Simulation summary

| Crystal | Case | Theory | Remark | Result |
|---|---|---|---|---|
| gas-phase reaction WCl5 + Si(OH)2(OSiH3)2 → W(OSi(OH)(OSiH3)2)Cl4 + HCl | second reactant: a molecular model of a geminal silanol; surface modeled: silica | transition-state theory with Eckart tunneling on PBE0-D3(BJ)//ωB97X-D3(BJ) | not checked against measurements; overstated, as the saddle lies below the reactants; strong spin-orbit coupling is left out | log10 rate constant (cm3 molecule-1 s-1, 100 °C, high-P limit) -14.1; log10 rate constant (cm3 molecule-1 s-1, 200 °C, high-P limit) -14.6; log10 rate constant (cm3 molecule-1 s-1, 300 °C, high-P limit) -14.9; log10 rate constant (cm3 molecule-1 s-1, 400 °C, high-P limit) -15.1 |
| a-Si3N4 with an areal density of 4.3 per nm² for NH2 and 4.3 per nm² for NH | reaction Mo(MeCp)(CO)2(NO) → Mo(MeCp)(CO)(NO)* + CO (Mo(MeCp)(CO)2(NO) = dicarbonyl(methylcyclopentadienyl)(nitrosyl)molybdenum) at a full inhibitor layer of acetylacetone (enol) (bound by Hacac + NH2* → C5H7O2* + NH3; 3.4 per nm²), less one molecule per cell,, 1.16 nm² of surface per supercell | rev-vdW-DF2//r²SCAN+rVV10 | not checked against measurements; its edge-sharing tetrahedra may be unusually reactive; one patch of a glass that a learned potential made; the slab has a lower form | reaction energy before product desorption, relative to the separated reactants 1.30 eV; overall reaction energy, separated reactants to separated products 1.51 eV |